Calculated properties

Ag8SeF6 [R-3] was studied in SevenNet-0 (machine-learned potential), where its C44 equals 17.15 GPa, its polycrystalline Poisson's ratio ν (Hill average) equals 0.393, its isotropic aggregate VP equals 3.063 km s⁻¹, its aggregate shear-wave velocity VS equals 1.285 km s⁻¹ and its Debye temperature from elastic wave velocities equals 171.9 K. zinc-blende ZnS (+1.6% biaxial strain in the (110) plane, other dimensions held) was studied in QSGW, where its calculated smallest direct gap equals 3.957 eV. Experimentally, unstrained ZnS (β, zincblende, F-43m) has a band gap of 3.84 eV. Be2TeO [Cm] was studied in PBEsol, where its CBM effective mass equals 0.84 mₑ. Within HSE06, Mg2SnHg3Se3Te3 [Cm] is found to have a mean distance between the tin site and the 4 closest atoms of 2.969 Å. Within r2SCAN, HfCuSn [P63mc] (+1% uniaxial strain along [1-100]) is found to have a cell volume per atom of 18 Å^3/atom. Within BEEF-vdW, TaZnAl2 [I4/mmm] is found to have a formation energy from the elements of -0.2 eV per atom. La6MoO12 [R-3] was studied in r2SCAN, where its low-frequency dielectric constant equals 31. Within PBEsol, WO2 [Fm-3m] is found to have a C44 of 84.07 GPa and a polycrystalline Poisson's ratio ν (Hill average) of 0.434.